Computed values

We ran rev-vdW-DF2//r²SCAN+rVV10 on the reaction Zr(OCH3)3* + F* → Zr vacancy + ZrF(OCH3)3(g) at a top Zr atom (originally bonded to already come out onto the surface, 6.4 Å from its site, and has 6 F) on fluorinated monoclinic ZrO2(-111), with 18.0 F per nm² (in a rebuilt form of the surface, 1.33 nm² cell) (remark: not checked against measurements; includes a rearrangement of the surface; the surface has many rebuilt forms, and lower ones may exist; the surface is metastable, as it has a lower form) and found that its desorption energy of the etching product is 2.62 eV. We ran PBEsol ΔSCF on r²SCAN+rVV10 geometries on a C atom (bonded to O and 2 C) of intact adsorbed acetone on Ir(111), with a quarter layer of O in fcc hollows (2×2) (coverage 0.98 per nm²) and found that its binding energy of the C 1s photoemission line (zero at the Fermi level, calibrated using one measured line) is 286.01 eV. When the gas-phase reaction Nb(OiPr)5 + H2O → Nb(OH)(OiPr)4 + iPrOH is calculated with ωB97M(2)//PBE0-D3(BJ) (remark: not checked against measurements; the saddle lies below the separated products; the reactants first form a complex; the barrier from the reactants' complex may be much higher), the single-step enthalpy of the transition state relative to separated reactants at 298 K is -19.0 kJ/mol. When the intrinsic stacking fault on (111) in zinc selenide ZnSe [#216] (εzz = −3% (z ∥ plane normal), enthalpy at the corresponding fixed σzz, repeat distance 44 Å) is calculated with HSE06 on r²SCAN geometries (remark: not checked against measurements), the calculated energy gap Eg of the pristine crystal (no fault) is 2.418 eV. We ran scalar-relativistic r²SCAN on an isolated pair of neutral Ti and Ag atoms (lowest electronic state found, relative to the separate atoms) (remark: not checked against measurements; r2SCAN's free Ti atom has a configuration that isn't the lowest in CCSD(T)) and found that its interaction energy at a separation of 1.5 Å is 13.56 eV, its interaction energy at a separation of 1.6 Å is 8.614 eV, its interaction energy at a separation of 1.8 Å is 2.900 eV, its interaction energy at a separation of 2 Å is 0.253 eV, its interaction energy at a separation of 2.2 Å is -0.971 eV and its interaction energy at a separation of 2.4 Å is -1.481 eV. We ran r²SCAN + spin-orbit coupling on ZrNiAl-type ScRuSi (r2SCAN-relaxed structure) and found that its vF (Fermi-surface average) is 4.44 ×10⁵ m/s. We ran optB88-vdW//r²SCAN+rVV10 on the reaction O-H* + Ta(NMe2)5 → O-Ta(NMe2)4* + HNMe2 (Ta(NMe2)5 = pentakis(dimethylamido)tantalum) at a full inhibitor layer of acetic acid (bound by AcOH + OH* → C2H3O2* + H2O; 3.4 per nm²) on a-SiO2 (4.1 OH/nm²) (simulation cell cross-section 1.45 nm²) (remark: not checked against measurements; one patch of a glass that a learned potential made; the slab has a lower form) and found that its apparent barrier (transition state vs. separated reactants) is 0.37 eV, its Ea from the adsorbed state is 1.41 eV, its ΔETS = ETS(with inhibitor) − ETS(without inhibitor), best site on each surface is 1.82 eV and its net reaction energy with reactants and products at infinite separation is -0.35 eV. We ran vdW-DF2 on BuPO3H2 adsorbed on bare Cu(111) (coverage 0.67 per nm², intact) (remark: the same calculation in r2SCAN+rVV10 missed its lab check) and found that its Ead (negative values indicate attraction to the surface) is -0.82 eV. When a Ga atom (bonded to 5 O; to 6 O without the defect; 2.06 Å from the defect) at an O vacancy (charge 0; the missing O was bonded to 2 In, 1 Ga and 1 Zn; nearest metals Zn at 1.5 Å, In at 1.9 Å, Ga at 2.1 Å, In at 3.0 Å and Ga at 3.6 Å) in amorphous InGaZnO4 (cooled at 3 K/ps) is calculated with LAK on r²SCAN geometries (remark: such values missed their lab check; a learned potential made the glass; includes a lasting rearrangement of the glass; the sign means little, as η is near 1), the ⁷¹Ga NMR quadrupolar coupling parameter C_Q is -17.0 MHz. When a Si dangling bond with three C back bonds near the interface of SiO2 on 4H-SiC{0001} polar faces (0.8 Å into the 4H-SiC from interface 1, the Si face, (0001), of 4H-SiC against SiO2, total charge 0, reaction: Si-H → bare Si + H in a nearby bond) is calculated with r²SCAN + transition-state theory with a kT/h prefactor (remark: one path at one site in one model; the bonds that change differ from those named; the reactants have a lower arrangement; a lower spin state wasn't relaxed; the same calculation in HSE06 missed its lab check), the common logarithm of the forward rate coefficient in s⁻¹, with zero-point correction, at 125 °C is -36.0 and the common logarithm of the forward rate coefficient in s⁻¹, with zero-point correction, at 400 °C is -15.8. We ran rev-vdW-DF2//r²SCAN+rVV10 on the reaction AlCl3 → AlCl2* + Cl* at a full inhibitor layer of butanethiol (bound by BuSH → C4H9* + S* + ½ H2; 2.7 per nm²) on clean W(110) surface (simulation cell cross-section 1.48 nm²) (remark: not checked against measurements; the inhibitors move aside, over an unknown barrier) and found that its final-state energy with products adsorbed, relative to reactants at infinite separation is -1.74 eV. We ran r²SCAN with a full core hole on the mean spectrum of 8 random O atoms in non-crystalline In–Ga–Zn oxide with [In]:[Ga]:[Zn] = 4:1:1 (no defects, quench #4, broadening = 1 eV, energy calibrated to expt. ZnO peak) (remark: not checked against measurements; a learned potential made the glass) and found that its σ_peak (O K-edge absorption, 1st of 2 peaks) is 0.94 Mb and its O K-edge XANES peak height (absolute cross section, 2nd of 2 peaks) is 0.86 Mb. We ran RPBE//rev-vdW-DF2 on the reaction Mo(C6H6)(CO)3* → Mo(cyclo[CCHCHCHCHCH])(CO)3* + H* on Mo(110) precovered with 11.4 O per nm² (cell cross-section 1.75 nm^2) (remark: the layer has a lower arrangement that the search missed; the layer rearranges into a higher form than its reference, and a lower one may exist) and found that its reverse barrier height, Eb,rev, from products at infinite separation on the surface is 1.93 eV and its saddle-point energy with respect to the gaseous reactant is 3.16 eV. We ran optB86b-vdW on r²SCAN geometries on a neutral Ta vacancy in Ta4N3 [I4/mmm] (an ordered alloy) (remark: not checked against measurements) and found that its E_f (bulk Ta reference) is 1.06 eV. We ran harmonic transition-state theory on optB88-vdW//rev-vdW-DF2 on the reaction TiBr4* + SiH3* → TiBr3* + SiH3Br* on Si-terminated TiSi(210) (axes b < c < a) (remark: the same calculation in rev-vdW-DF2 missed its lab check on barriers) and found that its log10 of the backward rate constant in site⁻¹ s⁻¹ at 300 °C and unit coverages is 5.7. When the unimolecular gas-phase decomposition of FeCl(CO)3 to FeCl(CO)2 + CO is calculated with r²SCAN-D4//ωB97X-D3(BJ) (remark: not checked against measurements; a ground state's spin is unsure), the bond dissociation energy at 0 K is 1.26 eV.